GGA-PBEsol gives the point defect Mn$_{Co}$ in Co2 Pt1 V1 [P4/mmm, no. 123] (1 in every 16 substituted) (remark: doubtful) a substitution energy of 0.08 eV.
r²SCAN predicts that Ge substituting for Al (next to 6 Ag, 7 Al and 1 Y) in YAg5Al7 [C2] (1 in 14) has a substitution energy of 0.41 eV.